We ran DFT-PBEsol on BiOBr in Pnma (+1.5% biaxial strain in the (001) plane) and found that its hole mass (harmonic mean over directions) is 1.048 m_e, its energy relative to the unstrained cell is 2.560 meV/atom and its mean in-plane stress, positive in tension is 1.227 GPa.

We ran DFT-PBE on Ni2AsSb in P-6m2 (at 2 GPa) and found that its density of states within about 0.2 eV of the Fermi level is 0.539 states/eV per atom and its mean Fermi velocity is 5.773 10⁵ m/s.

We ran DFT-PBE on orthorhombic ZnPbPSb in Pmm2 and found that its energy of formation is 0.06 eV per atom.

When tetragonal hafnium oxide (at 2 GPa) is calculated with PBE0@PBE, the calculated band gap is 7.22 eV. In experiments on HfO2 (monoclinic, P21/c) at ambient pressure, the band gap is 6.0 eV (approximate).

We ran optB88-vdW on rutile ZnF2 in P42/mnm (+1.6% uniaxial strain along [100]) (remark: doubtful) and found that its hole mass (harmonic mean over directions) is 3.031 m_e.

When orthorhombic WRuIrCo intermetallic in Pmmm (on the lattice of NbRuIrCo) is calculated with DFT-PBEsol, the density of states within about 0.2 eV of the Fermi level is 0.556 states/eV per atom, the mean Fermi velocity is 4.517 10⁵ m/s and the largest spin moment on one atom is 0.000 μB.

When monoclinic IrNi3GeSi3 in Pm is calculated with MACE-MPA-0 (machine-learned potential), the volume is 13.1 Å³ per atom.

When a freestanding sheet of ReSeTe is calculated with DFT-r2SCAN (remark: without LO-TO splitting), the top optical phonon is 258 cm⁻¹.

When PbSi3C4 in P3m1 is calculated with DFT (LDA), the calculated band gap is 0.79 eV.

We ran DFT-PBE on orthorhombic LiGaAsCl in I2_12_12_1 (at 6 GPa) (remark: doubtful) and found that its mean electronic relative permittivity is 6.939.

We ran DFT-r2SCAN on Pt3Ga2Sb2 in C2/m (remark: doubtful: it includes the strain energy of another functional's geometry) and found that its energy of formation is -0.54 eV per atom.

We ran r2SCAN+D3(BJ) on α-mercuric iodide in P4_2/nmc and found that its calculated smallest direct gap is 1.486 eV. As measured, it has a band gap of 2.13 eV (tetragonal, 298 K).

We ran DFT-PBE on CsKTeCl6 in F-43m (-1% uniaxial strain along [110]) and found that its energy relative to the unstrained cell is 0.351 meV/atom and its uniaxial stress, positive in tension is -0.142 GPa.

We ran optB86b-vdW on CoNiGeSi in Pmm2 (-3% biaxial strain in the (100) plane) (remark: doubtful: it relaxed to a cell whose proportions differ from the given one's by over 8%) and found that its density of states within about 0.2 eV of the Fermi level is 0.559 states/eV per atom, its mean Fermi velocity is 3.074 10⁵ m/s, its energy relative to the unstrained cell is 11.92 meV/atom and its mean in-plane stress, positive in tension is -5.400 GPa.

When orthorhombic calcium rhodium chromium oxide CaRhCrO4 in P2_12_12_1 is calculated with PBE+U, the lattice constant a is 5.798 Å, the lattice constant b is 6.238 Å and the lattice constant c is 10.25 Å.

When a sheet of ZrNBr (-1% biaxial strain in its plane) is calculated with r2SCAN+rVV10, the electron affinity is 4.22 eV.

We ran AM05 on monoclinic Au3In2Sn intermetallic in C2/m and found that its volume is 20.6 Å³ per atom.

When monoclinic Sn2GeGa in Cm (on the lattice of Sn2GeSi) is calculated with DFT-PBE, the density of states within about 0.2 eV of the Fermi level is 0.430 states/eV per atom and the mean Fermi velocity is 9.707 10⁵ m/s.

We ran DFT (LDA) on rhombohedral Co2AgCu2 intermetallic in R-3m (+2.4% biaxial strain in the (0001) plane) and found that its density of states within about 0.2 eV of the Fermi level is 0.654 states/eV per atom, its spin polarisation near the Fermi level is -50.15 % and its largest spin moment on one atom is 1.674 μB.

We ran DFT-PBEsol on K2Sn2Se5 in C2/c (+2% biaxial strain in the (010) plane) and found that its longest distance from K to its first shell of neighbours is 4.221 Å and its strain normal to the (010) plane is -2.466 %.

We ran DFT-PBEsol on tetragonal barium chromium antimonide BaCrSb2 in I4/mmm and found that its density of states within about 0.2 eV of the Fermi level is 0.732 states/eV per atom and its largest spin moment on one atom is 3.056 μB.

We ran DFT-PBE on W5Mo3 in P2 (at 12 GPa) and found that its density of states within about 0.2 eV of the Fermi level is 0.500 states/eV per atom.

We ran DFT-PBEsol on rhombohedral ScInGaAlO6 in R3 (+3% biaxial strain in the (0001) plane) and found that its strain normal to the (0001) plane is -2.457 %.

When tetragonal In5SbAs4 in I-4m2 is calculated with DFT-r2SCAN, the volume is 29.8 Å³ per atom.

When orthorhombic HMnSe2 in Cmcm is calculated with PET-OMat-S (machine-learned potential), the lowest optical phonon at the zone centre (negative if imaginary) is -704.0 cm⁻¹.

When tetragonal Au4Al5In3 intermetallic in P-42m is calculated with PET-OMat-S (machine-learned potential) (remark: without LO-TO splitting), the top optical phonon is 277 cm⁻¹.

When Ni in I4/mmm is calculated with DFT-PBEsol, the calculated band gap is 0.00 eV. In the lab, Ni (Fm-3m) shows a band gap of 0 eV (a metal, no gap).

We ran DFT-PBEsol on rhombohedral Cd3Ga intermetallic in R-3m and found that its density of states within about 0.2 eV of the Fermi level is 0.344 states/eV per atom and its mean Fermi velocity is 9.467 10⁵ m/s.

When rhombohedral indium gallium oxide InGa3O6 in R-3 (R-3 order with 50% unlike pairs) is calculated with DFT-r2SCAN, the energy of formation is -1.98 eV per atom.

When wurtzite aluminum antimonide in P6_3mc (-1.5% uniaxial strain along [0001]) is calculated with revPBE+D3(BJ), the lowest optical phonon at the zone centre (negative if imaginary) is 41.05 cm⁻¹.

When tetragonal thorium copper germanide ThCu2Ge2 in I4/mmm is calculated with DFT-PBEsol, the density of states within about 0.2 eV of the Fermi level is 0.362 states/eV per atom.

When trigonal GeBi2Sb2Te7 in P-3m1 is calculated with rev-vdW-DF2, the volume is 32.6 Å³ per atom.